Simulation summary

Sr2PbSnO in P4/mmm was studied in PBEsol, where its theoretical energy band gap equals 0.0 eV.

Within PBEsol, Au₂CdSeSiTe₃ in Cm (remark: without LO-TO splitting) is found to have a highest Γ-point phonon frequency of 354 cm-1.

Within mBEEF, Al₃Hf₂Ti₂ in P6/mmm is found to have an enthalpy of formation of -0.3 eV atom⁻¹.

AsCuNa₂S₄ in I-42m was studied in HSE06, where its theoretical direct band gap equals 2.081 eV.

Al₂Ga₄N₅Sb in P3m1 was studied in HSE06, where its theoretical energy band gap equals 0.0 eV.

AsIn₆P₅ in C222 was studied in PBEsol, where its theoretical energy band gap equals 0.4 eV.

As₂BaCaP₂ in P-1 was studied in PBEsol, where its average distance d_avg from Ca to the 12 nearest atoms equals 3.331 Å.

Within rev-vdW-DF2, Br₅Ca₂CdI in Cm (-1.2% uniaxial strain along [010]) is found to have a theoretical energy band gap of 2.5 eV.

Within r²SCAN+rVV10, AcCuF6 in C2/m (remark: doubtful: it includes the strain energy of another functional's geometry) is found to have an enthalpy of formation of -3.2 eV atom⁻¹.

AgNa₂NbO₄ in I-42m was studied in PBEsol, where its volume equals 16 A^3/atom.

Ni₂TeY₂ in P-6m2 was studied in SevenNet-0 (machine-learned potential), where its lowest zone-center optical phonon frequency (negative if imaginary) equals 85.54 cm-1.

Within WC, BeMg₃Te₄ in Cm (remark: doubtful: it includes the strain energy of another functional's geometry) is found to have an enthalpy of formation of -0.7 eV atom⁻¹.

Within r2SCAN, CsI₂ in C2/m is found to have a low-frequency dielectric constant of 11.

Cd₄S₂SeTe in P3m1 was studied in PET-OMat-S+D3(BJ) (machine-learned potential), where its volume equals 28 A^3/atom.

LaPtIn3 in I4mm was studied in r2SCAN, where its lattice parameter a equals 4.578 Å, its c-axis length equals 11.88 Å, its calculated density equals 9.052 g cm⁻³ and its average nearest-neighbor distance equals 2.811 Å.

Mo₂TaW₂ in I4/mmm was studied in EAM (force field), where its bulk modulus equals 269 GPa.

Al₃VW₂ in P4/mmm (on the lattice of Ta3W2V) was studied in r2SCAN (remark: without LO-TO splitting), where its highest Γ-point phonon frequency equals 367 cm-1.

Within r2SCAN, Ag₄PdSr in P-6m2 (-3% biaxial strain in the (10-10) plane) is found to have a volume of 20 A^3/atom.

CdHgSTe in Pmm2 (+0.8% biaxial strain in the (001) plane) was studied in Stillinger-Weber (force field), where its volume equals 29 A^3/atom.

GeNbNi in P4/nmm was studied in PBEsol, where its lowest zone-center optical phonon frequency (negative if imaginary) equals 104.9 cm-1, its basal-plane resistivity due to electron-phonon scattering at 300 K equals 48.06 μΩ cm, its ρc (phonon-limited, 300 K) equals 18.15 μΩ cm, its electron-phonon coupling constant λ equals 0.338 and its electron mean free path λ (300 K) equals 4.229 nm.

Within PBEsol, MgS₂SeZn₂ in P3m1 (remark: without LO-TO splitting) is found to have a highest Γ-point phonon frequency of 357 cm-1.

CoNbSi in F-43m (+1.5% uniaxial strain along [111]) was studied in HSE06, where its theoretical energy band gap equals 1.6 eV.

Mg2CdSc6In3 in C2/m (+2.4% biaxial strain in the (100) plane) was studied in WC, where its DOS within ~0.4 eV of EF equals 0.918 states/eV per atom.

Within PBEsol, N₄Ta₂TiV in P4mm is found to have a DOS within ~0.2 eV of EF of 0.563 states/eV per atom, a VRH shear modulus G of 146.9 GPa, a Young's modulus (Voigt–Reuss–Hill average) of 382.6 GPa, an elastic stiffness c11 of 538.0 GPa, an elastic stiffness c12 of 265.6 GPa and an elastic stiffness c13 of 217.1 GPa.